| formula | symmetry | functional | remark | E_form [eV per atom] |
|---|---|---|---|---|
| Sr4Cu3AgZn2 | No. 8 | DFT-LDA | - | -0.10 |
| palmierite-type strontium orthovanadate | - | DFT (PBEsol) | - | -2.89 |
| SrCaAuP | No. 8 | HSE06 hybrid DFT | - | -0.90 |
| beta-cobalt(II) pyroarsenate | - | r2SCAN+rVV10 | - | -1.31 |
| ordered CsRb2Au3Sb0.5As1.5 | No. 6 | DFT-LDA | doubtful: it includes the strain energy of another functional's geometry | -0.49 |
| TiRh3Au5 | No. 44 | DFT (PBEsol) | - | -0.17 |
| Ta3TiRu4 | Im-3m | r2SCAN meta-GGA | - | -0.45 |
| MgSc5Pt4 | No. 123 | r2SCAN+SOC | doubtful: it includes the strain energy of another functional's geometry | -1.06 |
| TaTi4C5 | No. 87 | DFT-LDA | doubtful: it includes the strain energy of another functional's geometry | -0.98 |
| Sr4Te3 | No. 166 | PET-OMat-S (machine-learned potential) | - | -1.44 |
| Ba2SnP2 | No. 14 | DFT (PBEsol) | - | -0.85 |
| InGaSbAlAs4 | I-4 | DFT (PBEsol) | - | -0.05 |
| HfSn4Se10 | No. 164 | SCAN+rVV10 | doubtful: it includes the strain energy of another functional's geometry | -0.57 |
| Co5Ag3 | No. 44 | SevenNet-0 (machine-learned potential) | - | 0.37 |
| SrLa5Ag6 | No. 65 | r2SCAN+SOC | doubtful: it includes the strain energy of another functional's geometry | -0.26 |
| Fe6BGe2 | No. 189 | HSE06 hybrid DFT | doubtful: it includes the strain energy of another functional's geometry | 0.00 |